DFT results

platinum palladium cobalt silicide (Pt3PdCo2Si6) in Pmm2 by HISS → density of electronic states g(E) within roughly 0.4 eV on either side of the Fermi level 0.153 states/eV per atom
vanadium chromium aluminum boride (VCr2AlB4) in Pmmm, W_V center, 1 out of 4 by r²SCAN+rVV10 → density of electronic states g(E) within roughly 0.4 eV on either side of the Fermi level 0.358 states/eV per atom
SrCa5Zn6 intermetallic in Cmmm by HSE12 → density of electronic states g(E) within roughly 0.4 eV on either side of the Fermi level 0.515 states/eV per atom
LaZr2Ga2 intermetallic in I4/mmm, neutral Ga_Zr center, 25 atoms/cell by N12 → density of electronic states g(E) within roughly 0.4 eV on either side of the Fermi level 1.079 states/eV per atom
ZnInGa3 in P1 by r²SCAN → density of electronic states g(E) within roughly 0.4 eV on either side of the Fermi level 0.330 states/eV per atom
MgYAuCu in F-43m, Ni substituting for Au, 1 in 8 by HSE06 → density of electronic states g(E) within roughly 0.4 eV on either side of the Fermi level 0.540 states/eV per atom
Pd2AgAuSb8 in I4/mmm by r²SCAN → density of electronic states g(E) within roughly 0.4 eV on either side of the Fermi level 0.408 states/eV per atom, maximum phonon frequency at Γ (simulation cell) 136.8 cm^-1, energy of mixing ΔE_mix (reference states: PdAuSb4 and PdAgSb4, both in space group P4/mmm) 0.751 meV atom⁻¹
Hf3Zr2C2N3 in Cm, Cl_C center (next to 3 Hf and 3 Zr), 1 out of 6 by BEEF-vdW → density of electronic states g(E) within roughly 0.4 eV on either side of the Fermi level 0.275 states/eV per atom